DFT results

compound, space group, theory, remark, magnetic moment [μB per atom]
Nb2C, P-3m1, r2SCAN+rVV10, -, 0.00
LuZr2As3, "P-3m1, No. 164", r2SCAN, -, 0.00
Al3(NH)(NH2)N2, "P21, No. 4", r2SCAN, -, 0.00
RbAl3Sb2Te2, "I-4m2, No. 119", r2SCAN+rVV10, -, 0.00
Mg18GeSe6S13, "P1, No. 1", r2SCAN+rVV10, -, 0.00
(NH4)2Cd4ClF9, "P21/m, No. 11", r2SCAN, -, 0.00
SiC (carborundum), "Aem2, No. 39", r2SCAN, -, 0.00
Ca7Sc2O10, "P-1, No. 2", r2SCAN, -, 0.00
LaInSbN, "R3m, No. 160", r2SCAN, -, 0.00
AlSiCN, "P3m1, No. 156", r2SCAN+rVV10, -, 0.00
RhPd3Bi8, R-3, r2SCAN+rVV10, -, 0.00
Al2GeO5, "C2/c, No. 15", r2SCAN, -, 0.00
MgCdTe2, R3m, HSE06+D3, -, 0.00
Li2CuPO4, "Pmn21, No. 31", r2SCAN, -, 0.00
Be2GeSiAs4, "I-4, No. 82", HSE06, -, 0.00
AgCuAl2Se4, "I-42m, No. 121", r2SCAN, -, 0.00
Li6Al7O14, R-3, r2SCAN, the magnetic order is undecided, 0.04
Ni10Pt9H2, R-3m, r2SCAN, the magnetic order is undecided, 0.34
YGeBO5, "C2/c, No. 15", r2SCAN, -, 0.00
Na3Mg2Zr8Cd3N4, P-6m2, r2SCAN, -, 0.00
BaPd4AlSi2, P4/mmm, r2SCAN, -, 0.00
PaO(BO3), "Pmma, No. 51", r2SCAN+rVV10, -, 0.00
NiAs-type nickel bismuthide, -, r2SCAN, -, 0.00
Cd2SiAs2Br2, "P-4m2, No. 115", r2SCAN+rVV10, -, 0.00